Calculated properties

Boltzmann equation in r2SCAN gives orthorhombic InAgS2 [Pna2_1] a proportion of κL due to wave-like phonon tunnelling at 300 K (Boltzmann equation, r2SCAN) of 11.00 %, a ratio of κL in the most conductive direction to that in the least conductive at 300 K (Boltzmann transport, r²SCAN) of 1.21, a r2SCAN BTE phonon thermal conductivity κph in the direction of poorest heat conduction at 300 K of 0.84 W m-1 K-1, an average phonon linewidth-to-frequency ratio at 300 K from the Boltzmann transport equation with r2SCAN of 2.90 %, a lattice thermal conductivity (κxx + κyy + κzz)/3 at 300 K (r2SCAN, BTE) of 0.92 W m-1 K-1 and an average lattice thermal conductivity at 300 K for a grain size of 20 nm (r2SCAN) of 0.47 W m-1 K-1.
G0W0 from r2SCAN predicts that L12-ordered Au3Ag has a hot-electron lifetime at 2 eV (G0W0) of 16.6 fs, an electron λ_inel (2 eV, G₀W₀) of 25.6 nm, an electron λ_inel (5 eV, G₀W₀) of 4.8 nm, an inelastic lifetime τ of 2 eV holes in the G0W0 approximation of 29.7 fs and an inelastic scattering length of holes at 2 eV in the G0W0 approximation of 12.8 nm.
r2SCAN, for the best-conducting or the mean polarisation predicts that D03-ordered AlFe3 (remark: above a zero of ε1 at 1.59 eV that is too damped to count) has a lowest plasmon energy for the electric field along the most conductive direction or averaged over directions of 17.01 eV.
r2SCAN meta-GGA predicts that monoclinic Ac6P5 [C2/m] has a crystallographic density Dx of 6.83 g/cm³, an energy above the convex hull of competing phases of 15 meV/atom, a cohesion energy of 5.05 eV atom⁻¹ and a N(EF) of 0.47 per eV per atom.
r2SCAN+U predicts that orthorhombic Cr2ScBiO8 [F222] has a computed Eg^dir of 0.23 eV.
r2SCAN meta-GGA predicts that orthorhombic Cu4Sr3As4 [Immm] has a formation energy of -0.70 eV atom⁻¹.
Eliashberg theory (on r2SCAN's linear response, with PBEsol's spin-orbit correction) predicts that Th2CN [R-3m] has a ξ_clean (r²SCAN, incl. spin-orbit coupling correction, if any) of 25 nm, a r2SCAN λ⟨ω²⟩ with spin-orbit correction where applied of 887 meV² and a logarithmic moment ω_log of the Eliashberg spectral function at the r2SCAN level, after any spin-orbit correction of 26.2 meV.
the Bethe-Salpeter equation for an X-ray absorption spectrum (on r2SCAN's bands) predicts that rhombohedral Sr2OCN2 [R-3m] has a BSE absorption cross-section at the first C K-edge peak of 13.8 Mb.
HSE06 hybrid DFT predicts that double perovskite TaInBa2O6 (temperature: 300) has a lattice thermal conductivity along the most conductive direction at 300 K from the Boltzmann transport equation with HSE06 of 5.59 W m-1 K-1, an average isotopically pure lattice thermal conductivity at 300 K (BTE, HSE06) of 5.60 W m-1 K-1, a four-phonon scattering rate normalized to the total rate for heat-carrying phonons at 300 K (BTE at the HSE06 level) of 19.0 %, a HSE06 BTE mean free path Λ50 at 50% thermal conductivity accumulation at 300 K of 8.9 nm, a BTE-calculated a-axis lattice thermal conductivity κL at T = 300 K at the HSE06 level of 5.59 W m-1 K-1 and a HSE06-BTE κl ∥ b at 300 K of 5.59 W m-1 K-1.
DFT (PBEsol) gives hexagonal Bi2CoTm6 [P-62m] a crystallographic density Dx of 10.86 g/cm³, an energy above the convex hull of competing phases of 18 meV/atom and a N(EF) of 1.19 per eV per atom.
a learned potential, in random cells that it relaxed and DFT didn't gives cubic Ru2ZrSc [Fm-3m] (pair: Sc Zr) an ordering energy ΔE_ord from a machine-learned interatomic potential, in cells optimised with that potential and not with DFT of 6 meV/atom.
r2SCAN+rVV10 gives a (010)-oriented surface of monoclinic SnCdCu2Te3Se [Cm] a surface energy per unit area of 0.61 J/m².
r2SCAN meta-GGA predicts that trigonal AlTiHf [P-3m1] has an incompressibility of 113 GPa.
perturbation theory (r2SCAN) predicts that tetragonal AlHg2CuS4 [I-4] has an electronic relative permittivity εel provided to AMSET of 8.5.
Boltzmann equation in r2SCAN, with Cd's mass set to 40.1 gives monoclinic ScCd2SbO6 [P2_1/c] (temperature: 300, mass of: Cd, mass: 40.1) a relative coherence contribution to the lattice thermal conductivity at 300 K (BTE, r2SCAN, one element's mass changed) of 12.99 %, a Γ_4ph/Γ_total of heat-carrying phonons at 300 K (r2SCAN, BTE, mass of one element changed) of 14.2 %, a Λ50 at 300 K (phonon BTE, r2SCAN, mass of one element changed) of 36.9 nm, a κph,a (300 K, r2SCAN BTE, modified mass for one atomic species) of 5.05 W m-1 K-1, a r2SCAN lattice thermal conductivity κ_lat in the b direction at 300 K from the Boltzmann transport equation with one element's mass altered of 4.26 W m-1 K-1 and a κph ∥ c (300 K, phonon BTE, DFT-r2SCAN, modified mass for one element) of 5.24 W m-1 K-1.
r2SCAN+rVV10 predicts that orthorhombic Al2CaSe4 [Cccm] has a crystallographic density Dx of 3.90 g/cm³, an energy above the convex hull of competing phases of 6 meV/atom and a cohesion energy of 4.32 eV atom⁻¹.